Calculations on Co2NiSi6 (space group P-3m1) (at 4 GPa) with DFT-PBEsol yield a density of states within about 0.2 eV of the Fermi energy of 0.213 states/eV per atom.

With DFT-PBEsol, we obtain for intermetallic NbNiAl₂ (space group I-4m2) (shear strain of +1.5% between the [110] and [001] directions) a density of states within about 0.2 eV of the Fermi energy of 0.852 states/eV per atom, a mean carrier speed at the Fermi energy of 2.901 10⁵ m/s, an energy relative to the unstrained structure of 0.466 meV/atom and a shear stress τ of 0.715 GPa.